Calculated properties

Task: estimate the RPA@r2SCAN result for Y$_{3}$AlN$_{4}$ [Pm$\bar{3}$m] (remark: doubtful: the cell and its end members may not have kept one structure).
Answer: E$_{mix}$ (ref. YN and AlN, both Fm$\bar{3}$m) 293.2 meV per atom